DFT results

Q: What does GGA-PBEsol give for Zn at the Σ7 STGB (boundary plane (21-30), tilt axis [0001]) in hcp Ru (GB solute coverage = 1.64 atoms nm⁻²) (remark: the same calculation in r2SCAN missed its lab check)?
A: The ΔE_seg of the lowest-energy segregation site vs. the most stable bulk Ru site (negative = favourable) is -0.92 eV.